Simulation summary

PET-OMat-S (machine-learned potential) gives FePtNi2 in R-3m a B0 of 199 GPa.
SevenNet-l3i5 (machine-learned potential) predicts that Sn4HfGe3 in P3m1 has a B0 of 55 GPa.
MACE-MPA-0 (machine-learned potential) predicts that CoNiAl2 in Imm2, no. 44 has a B0 of 178 GPa.
PBEsol gives ordered CuGa0.5Al0.5O2 in P-3m1, no. 164 a B0 of 174 GPa.
PBE gives PtPd in P4/mmm, no. 123 (in the unit cell of PtAu) a B0 of 129 GPa.
Stillinger-Weber (force field) gives ordered Hg0.875Zn0.125Se0.375Te0.625 in R3m, no. 160 a B0 of 47 GPa.
MACE-MPA-0 (machine-learned potential) gives SrZrNi2Sb2 in R3m, no. 160 a B0 of 59 GPa.
EAM (force field) gives Ti3Pt2CuAl6 in Imm2, no. 44 a B0 of 120 GPa.
LDA predicts that CuO in P63mc has a B0 of 163 GPa.
PET-MAD-S 1.6 (machine-learned potential) predicts that AuCu3-type ScPd3 has a B0 of 136 GPa.
MACE-MPA-0 (machine-learned potential) predicts that Sn2CGe in P3m1 has a B0 of 65 GPa.
vdW-DF2 gives PbTiCl6 in R3, no. 146 a B0 of 22 GPa.